[a learned potential (on structures that it relaxed and DFT didn't)] BaSiF6 (R-3m), ion: F, by: vacancy, directions: 3: F vacancy migration barrier for 3D diffusion (machine-learning potential) = 1.126 eV
[r2SCAN meta-GGA] Li2ZrTeO6 (#146): formation energy of a surface O vacancy = 0.90 eV
[r2SCAN meta-GGA] La5Sn4(001) (#62) (remark: perhaps lowered by a distortion): surface formation energy = 0.84 J/m²
[r2SCAN+rVV10] Cu4HfTe4 (#215), neutral vacancy on the Cu sublattice: net magnetic moment of the vacancy supercell relative to the pristine supercell = 0.00 μ_B
[r2SCAN+U] NiAs2O4 (#135), neutral vacancy on the Ni sublattice, Ni-rich: E_f = 4.78 eV
[r2SCAN meta-GGA] Tb3Cu2Ge4(111) (#12): work function Φ = 3.54 eV
[an optimally tuned hybrid (PBE-based)] CaCu2S2 (P-3m1): tuned SR EXX fraction = 25.6 %, position variance ⟨r²⟩ − ⟨r⟩² of the tuning Wannier function = 2.47 Å²
[r2SCAN meta-GGA] Sc3ReO (Cmcm) (remark: the magnetic order is undecided): maximum local magnetic moment = 0.04 μ_B, saturation magnetic polarisation Js = 0.03 T, abs(P(EF)) = 24 %